Calculated properties

trigonal La3Ir2 intermetallic (space group P-3m1) | r²SCAN | ρλ along the worst axis 19.5 ×10⁻¹⁶ Ω m²
monoclinic ordered In1.75Ga0.25Sn (space group C2/m) | r²SCAN | ρλ along the worst axis 15.4 ×10⁻¹⁶ Ω m²
tetragonal MoPd2Pt intermetallic (space group I4/mmm) | r²SCAN | ρλ along the worst axis 19.9 ×10⁻¹⁶ Ω m²
TiNiGe2 (space group P4/nmm) | r²SCAN | ρλ along the worst axis 18.0 ×10⁻¹⁶ Ω m² | transport spin polarization 15 %
La2AgAuGe2 (space group P3m1) | r²SCAN | ρλ along the worst axis 481 ×10⁻¹⁶ Ω m²
triclinic Ag4Al3 intermetallic (space group P-1) | r²SCAN | ρλ along the worst axis 15.5 ×10⁻¹⁶ Ω m²
orthorhombic Na3Ba7Pt2 intermetallic (space group Cmmm) | r²SCAN | ρλ along the worst axis 51.3 ×10⁻¹⁶ Ω m²
tetragonal CaPd15Bi4 intermetallic (space group P4/mmm) | r²SCAN | ρλ along the worst axis 55.5 ×10⁻¹⁶ Ω m²